Computed values

formula  symmetry  system  functional  remark  result
4H-CSi  -  point defect Ni_{Si}, polytype 4H, Si h-site, defect charge -1, spin 2S = 3, no carrier-phonon scattering, N_def = 1×10²⁰ cm⁻³, orientational average  HSE06 (partly with r2SCAN force constants) + T-matrix and Boltzmann transport  the same calculation in r2SCAN missed its lab check on dopants that give free carriers; the defect's scattering is probably a little low; leaves out scattering by the defect's spin or reorientation; from a small supercell, whose images affect the defect strongly  phonon thermal conductivity at 300 K with defect-induced force-constant changes but no mass difference 349 W/m-K
wurtzite GaN  P63mc  interstitial Si, charge +4, no free-carrier scattering, 1e20 defects/cm³, averaged over directions  r2SCAN + T-matrix and Boltzmann transport  this method missed its lab check on dopants that give free carriers; the defect's scattering is probably a little low  phonon thermal conductivity at 300 K with mean free paths limited to 20 nm by boundary scattering 12.1 W/m-K; phonon thermal conductivity at 300 K with mean free paths limited to 100 nm by boundary scattering 21.5 W/m-K; phonon thermal conductivity at 300 K with mean free paths limited to 1000 nm by boundary scattering 38.0 W/m-K
wurtzite AlN  P63mc  Cl on N's site, neutral, Cl relaxed off the site, averaged over directions  r2SCAN + T-matrix and Boltzmann transport  this method missed its lab check; the change in the bonds probably reaches beyond the atoms calculated; rough, as it's largely extrapolated to long waves  phononic thermal conductivity at 300 K with 1 × 10²¹ defects per cubic centimetre 27.6 W/m-K
monoclinic Ga2O3  -  point defect Li_{i}, q = +1, without phonon-carrier scattering, orientational average  PBEsol (partly with r2SCAN force constants) + T-matrix and Boltzmann transport  the same calculation in r2SCAN missed its lab check on dopants that give free carriers; the defect's scattering is probably a little low  κ_lat(300 K) at a defect concentration of 1×10¹⁷ cm⁻³ 17.0 W/m-K; lattice thermal conductivity κL (300 K, 1e18 defects/cm³) 16.9 W/m-K; κ_lat(300 K) at a defect concentration of 1×10¹⁹ cm⁻³ 16.7 W/m-K; lattice contribution to the thermal conductivity at 300 K with 1 × 10²⁰ defects per cm³ 14.8 W/m-K; phononic thermal conductivity at 300 K with 1 × 10²¹ defects per cubic centimetre 9.38 W/m-K
cubic AsGa  -  point defect Pt_{Ga}, [defect] = 1×10²⁰ cm⁻³, q = -1, ignoring scattering from mobile carriers  HSE06 (partly with r2SCAN force constants) + T-matrix and Boltzmann transport  the same calculation in r2SCAN missed its lab check on dopants that give free carriers; rough, as its electronic state depends on the k-points; the force constants are rough  κ_lat at 300 K with the defects modeled as pure mass disorder 27.5 W/m-K
corundum (Al2O3)  -  point defect Na_{Al}, direction-averaged, q = -2, n_def = 1e20 cm⁻³, carrier-phonon scattering not included  r2SCAN + T-matrix and Boltzmann transport  this method missed its lab check on dopants that give free carriers; the defect's scattering is probably a little low  phonon thermal conductivity at 300 K with defect-induced force-constant changes but no mass difference 33.6 W/m-K
MgO  Fm-3m  Ge on Mg's site, charge +2, no free-carrier scattering  r2SCAN + T-matrix and Boltzmann transport  this method missed its lab check on dopants that give free carriers; the defect's scattering is probably a little low  κ_lat(300 K) at a defect concentration of 1×10¹⁷ cm⁻³ 53.8 W/m-K; lattice thermal conductivity κL (300 K, 1e18 defects/cm³) 53.6 W/m-K; κ_lat(300 K) at a defect concentration of 1×10¹⁹ cm⁻³ 52.1 W/m-K; lattice contribution to the thermal conductivity at 300 K with 1 × 10²⁰ defects per cm³ 42.3 W/m-K; phononic thermal conductivity at 300 K with 1 × 10²¹ defects per cubic centimetre 22.0 W/m-K
wurtzite OZn  P63mc  vacancy on O's site, charge state 0, 1×10²⁰ defects per cm³  PBEsol (partly with r2SCAN force constants) + T-matrix and Boltzmann transport  the same calculation in r2SCAN missed its lab check; a lower structure may have been missed; this charge state may not be the stable one  300 K lattice thermal conductivity k⊥c 31.3 W/m-K; c-axis lattice thermal conductivity κL at 300 K 34.6 W/m-K
diamond (C)  -  point defect F_{C}, charge state -1, 2 unpaired electrons, free-carrier scattering neglected, defect concentration 1 × 10²⁰ cm⁻³  r2SCAN + T-matrix and Boltzmann transport  this method missed its lab check on dopants that give free carriers; leaves out scattering by the defect's spin or reorientation  κ_lat at 300 K with the defects modeled as pure mass disorder 1620 W/m-K; phonon thermal conductivity at 300 K with defect-induced force-constant changes but no mass difference 636 W/m-K
rhombohedral zinc indium gallium oxide (ZnInGaO4)  R3m  vanadium dopant on a zinc site, ordered approximant, net defect charge +3 e, 1×10²⁶ defects/m³, e-ph scattering omitted  PBEsol (partly with r2SCAN force constants) + T-matrix and Boltzmann transport  the same calculation in r2SCAN missed its lab check on dopants that give free carriers; the defect's scattering is probably a little low; the real, disordered material conducts heat much less well  300 K lattice thermal conductivity k⊥c 18.3 W/m-K; c-axis lattice thermal conductivity κL at 300 K 13.8 W/m-K
cubic InP  F-43m  point defect F_{P}, 1×10²⁰ cm⁻³ defects in the +2 charge state, F displaced from the lattice site on relaxation, without phonon–carrier scattering  r2SCAN + T-matrix and Boltzmann transport  this method missed its lab check on dopants that give free carriers; rough, as a distortion around the defect is nearly unstable  κ_lat at 300 K with the defects modeled as pure mass disorder 62.6 W/m-K
diamond cubic Si  Fd-3m  interstitial F, charge -1, no free-carrier scattering  HSE06 (partly with r2SCAN force constants) + T-matrix and Boltzmann transport  the same calculation in r2SCAN missed its lab check on dopants that give free carriers  κ_lat(300 K) at a defect concentration of 1×10¹⁷ cm⁻³ 174 W/m-K; lattice thermal conductivity κL (300 K, 1e18 defects/cm³) 171 W/m-K; κ_lat(300 K) at a defect concentration of 1×10¹⁹ cm⁻³ 157 W/m-K; lattice contribution to the thermal conductivity at 300 K with 1 × 10²⁰ defects per cm³ 112 W/m-K; phononic thermal conductivity at 300 K with 1 × 10²¹ defects per cubic centimetre 59.6 W/m-K
zinc-blende BP  F-43m  point defect As_{i}, [defect] = 1×10²⁰ cm⁻³, q = -1, ignoring scattering from mobile carriers  r2SCAN + T-matrix and Boltzmann transport  this method missed its lab check on dopants that give free carriers  κL (300 K, massless defect, IFC perturbation only) 198 W/m-K
m-HfO2  -  point defect C_{Hf}, neutral, C relaxed off the site, like an interstitial beside a vacancy, 1e20 defects/cm³, axes a < b < c  r2SCAN + T-matrix and Boltzmann transport  this method missed its lab check; the host's anharmonic force constants fit less well than usual  lattice contribution to the thermal conductivity parallel to a at 300 K 9.59 W/m-K; κph (∥ b, T = 300 K) 10.3 W/m-K; κph (⊥ ab, T = 300 K) 8.37 W/m-K
rutile SnO2  P42/mnm  F on O's site, charge +1, no free-carrier scattering, 1e20 defects/cm³, averaged over directions  r2SCAN + T-matrix and Boltzmann transport  this method missed its lab check on dopants that give free carriers  κ_lat at 300 K with the defects modeled as pure mass disorder 47.0 W/m-K